crystal	symmetry	case	functional	remark	result
Ga₂IrSc₅	I4/mmm, tetragonal	-	r2SCAN+SOC	-	density of states within about 0.2 eV of the Fermi level 0.775 states/eV per atom
AgCu2In5	Cm	-2.4% biaxial strain in the (001) plane	r²SCAN	doubtful: the k-mesh, or the interpolation on it, may be too coarse	density of states within about 0.2 eV of the Fermi level 0.324 states/eV per atom
Pb₄S₃	R3̄m, rhombohedral	-	r²SCAN	-	density of states within about 0.2 eV of the Fermi level 0.323 states/eV per atom; shear modulus (Hill average) 14.69 GPa; Young's modulus (Hill average) 39.78 GPa; elastic constant C11 63.19 GPa; elastic constant C12 27.40 GPa; elastic constant C13 41.59 GPa
cubic Laves phase Ni₂Pu	-	-	HSE	doubtful: the average over energy may be far from the value at the Fermi level itself, and can even change the other way	density of states within about 0.2 eV of the Fermi level 0.660 states/eV per atom
In₂Se	Fmm2, orthorhombic	at 4.5 GPa	GGA-PBEsol	-	density of states within about 0.2 eV of the Fermi level 0.271 states/eV per atom; mean Fermi velocity 10.46 10⁵ m/s
Zr₄C₂PSe	P6̄m2, hexagonal	on the lattice of Ti4C2PSe	r²SCAN	-	density of states within about 0.2 eV of the Fermi level 0.321 states/eV per atom; shear modulus (Hill average) 181.4 GPa; Young's modulus (Hill average) 470.0 GPa; elastic constant C11 531.3 GPa; elastic constant C12 263.8 GPa; elastic constant C13 315.2 GPa
ZrKS₂	R3̄m, rhombohedral	-	HSE	-	density of states within about 0.2 eV of the Fermi level 0.328 states/eV per atom; mean Fermi velocity 6.297 10⁵ m/s
NbS₂	P6₃mc, hexagonal	-	r2SCAN+D3(BJ)	-	density of states within about 0.2 eV of the Fermi level 0.605 states/eV per atom
Al₄LaCa	F4̄3m, cubic	-	r2SCAN+SOC	-	density of states within about 0.2 eV of the Fermi level 0.630 states/eV per atom
CaLaAlSn	Amm2	-	HSE	-	density of states within about 0.2 eV of the Fermi level 0.406 states/eV per atom; mean Fermi velocity 3.928 10⁵ m/s; shear modulus (Hill average) 31.12 GPa; Young's modulus (Hill average) 77.02 GPa; Poisson's ratio (Hill average) 0.238; longitudinal speed of sound in a polycrystal 4.502 km/s
Zn₅Ag	Cmmm, orthorhombic	-2.25% uniaxial strain along [010]	r²SCAN	-	density of states within about 0.2 eV of the Fermi level 0.291 states/eV per atom; energy relative to the unstrained cell 2.169 meV/atom; uniaxial stress, positive in tension -1.434 GPa
UNi2P2	P4/nmm	-	HSE	-	density of states within about 0.2 eV of the Fermi level 0.255 states/eV per atom; spin polarisation near the Fermi level 23.52 %; largest spin moment on one atom 2.014 μB
Al₅Co	P6̄2m, hexagonal	-	GGA-PBEsol	-	density of states within about 0.2 eV of the Fermi level 0.678 states/eV per atom
Mo₂W₃N₅	Cm, monoclinic	+1% biaxial strain in the (001) plane, other dimensions held	rSCAN	-	density of states within about 0.2 eV of the Fermi level 0.528 states/eV per atom
Sn₃Mg₄	Immm, orthorhombic	at 2 GPa	TM	-	density of states within about 0.2 eV of the Fermi level 0.401 states/eV per atom
TiSe₂	R3̄m, rhombohedral	+2.4% biaxial strain in the (0001) plane, other dimensions held	r2SCAN+D3(BJ)	doubtful: the average over energy may be far from the value at the Fermi level itself, and can even change the other way	density of states within about 0.2 eV of the Fermi level 0.164 states/eV per atom
InZrNbC	P3̄m1, trigonal	-	GGA-PBEsol	-	density of states within about 0.2 eV of the Fermi level 0.324 states/eV per atom; shear modulus (Hill average) 99.04 GPa; Young's modulus (Hill average) 243.4 GPa; elastic constant C11 290.7 GPa; elastic constant C12 78.46 GPa; elastic constant C13 88.08 GPa
Zr₂HfS₃Te₃	Cm, monoclinic	-	LDA	-	density of states within about 0.2 eV of the Fermi level 0.185 states/eV per atom
FeB-type TiB	-	-2.4% biaxial strain in the (010) plane	r²SCAN	-	density of states within about 0.2 eV of the Fermi level 0.444 states/eV per atom; energy relative to the unstrained cell 21.57 meV/atom; mean in-plane stress, positive in tension -14.23 GPa
CsCl-type MoTa	-	-	GW (G0W0@PBEsol)	-	density of states within about 0.2 eV of the Fermi level 0.687 states/eV per atom; mean Fermi velocity 7.115 10⁵ m/s
LaIr2Zn2	I4/mmm	+1.8% shear strain between [100] and [001]	r²SCAN	-	density of states within about 0.2 eV of the Fermi level 0.407 states/eV per atom; energy relative to the unstrained cell 0.397 meV/atom; shear stress 0.379 GPa
BiSbSe₃	C2/m, monoclinic	-	LDA	-	density of states within about 0.2 eV of the Fermi level 0.097 states/eV per atom; shear modulus (Hill average) 19.97 GPa; Young's modulus (Hill average) 52.07 GPa; Poisson's ratio (Hill average) 0.303; longitudinal speed of sound in a polycrystal 3.178 km/s; transverse speed of sound in a polycrystal 1.688 km/s
Ga₃Ir₃NbTa₂	Amm2, orthorhombic	on the lattice of Ta2NbIr3Al3	GGA-PBEsol	-	density of states within about 0.2 eV of the Fermi level 0.377 states/eV per atom
SnMnGe	I4mm, tetragonal	-	GGA-PBEsol	-	density of states within about 0.2 eV of the Fermi level 0.493 states/eV per atom; mean Fermi velocity 5.066 10⁵ m/s; spin polarisation near the Fermi level -3.20 %; largest spin moment on one atom 2.466 μB